r²SCAN+rVV10 predicts that 1,3-dimethylimidazol-2-ylidene adsorbed on amorphous SiO2 with 4.1 F per nm² (coverage 0.69 per nm², intact) (remark: not checked against measurements; one small patch, and a learned potential made the glass; the surface is metastable, as it has a lower form) has an Ead (negative values indicate attraction to the surface) of -1.57 eV.
HSE06-D3//r²SCAN+rVV10 gives RuCp2 adsorbed on Si(100)-(2×1), with one H on each dimer atom (coverage 0.85 per nm², intact) (remark: not checked against measurements) an Ead (negative values indicate attraction to the surface) of -0.65 eV.
RPBE-D3//r²SCAN+rVV10 gives hydroxylated α-Al2O3(0001) (15.3 bridging OH per nm²) with adsorbed HNCO (coverage 0.73 per nm², intact) (remark: not checked against measurements) an Ead (negative values indicate attraction to the surface) of -0.67 eV.
RPBE-D3//r²SCAN+rVV10 predicts that SF6/m-HfO2(-111) (clean surface) (coverage 0.76 per nm², intact) (remark: not checked against measurements) has an Ead (negative values indicate attraction to the surface) of -0.21 eV.
rev-vdW-DF2 predicts that CO2(ads) on clean Ru(0001) (coverage 0.99 per nm², intact) (remark: the same calculation in r2SCAN+rVV10 missed its lab check) has an Ead (negative values indicate attraction to the surface) of -0.50 eV.
r²SCAN+rVV10//rev-vdW-DF2 gives BH2Cl_ads on molybdenum (321) (remark: the same calculation in rev-vdW-DF2 missed its lab check; some starts fell apart, so it may be short-lived) an adsorption energy, with more negative values meaning stronger binding of -2.96 eV and a formation energy (gas-phase references: BH3, HCl, H2) of -3.91 eV.